Computed values

With DFT-PBEsol, we obtain for a neutral Sr vacancy in Sr2RhCoSi2 (space group P-4m2) (24-atom cell) a mean density of states in a window of roughly ±0.4 eV centred on EF of 0.576 states/eV per atom. With DFT (LDA), we obtain for Br substituting for Te (site 1 of 2) in Sc4AsTe3 (space group I4/mmm) (1 in 12) a mean density of states in a window of roughly ±0.4 eV centred on EF of 0.672 states/eV per atom. With DFT-HSE06, we obtain for Sr2AgCu3P4 (space group C222, no. 21) a mean density of states in a window of roughly ±0.4 eV centred on EF of 0.262 states/eV per atom. With DFT-r2SCAN, we obtain for an iron-for-molybdenum substitution in D019 MoIr3 (1 in 6) a mean density of states in a window of roughly ±0.4 eV centred on EF of 0.535 states/eV per atom, a spin polarization near EF of 0.07 %, a total magnetization of the cell of 4.525 μ_B and a highest spin moment of any atom of 3.435 μ_B. With r2SCAN+SOC, we obtain for substitutional tantalum in hcp Ru (space group P63/mmc, no. 194) (1 in 36) a mean density of states in a window of roughly ±0.4 eV centred on EF of 0.794 states/eV per atom. With r2SCAN+rVV10, we obtain for Sc2CoGa (space group P4/mmm) a mean density of states in a window of roughly ±0.4 eV centred on EF of 0.441 states/eV per atom, a spin polarization near EF of 20.81 % and a highest spin moment of any atom of 1.472 μ_B. With BEEF-vdW, we obtain for neutral rhodium on the zinc site (next to 4 Cu, 2 Rh and 6 Zn) in RhCu2Zn5 (space group C2/m, no. 12) (32-atom cell) a mean density of states in a window of roughly ±0.4 eV centred on EF of 0.310 states/eV per atom. Calculations on an indium-for-silicon substitution (site 3 of 4) in Ir3RhSi4 (space group Pm, no. 6) (1 in 16) with DFT-PBEsol yield a mean density of states in a window of roughly ±0.4 eV centred on EF of 0.359 states/eV per atom.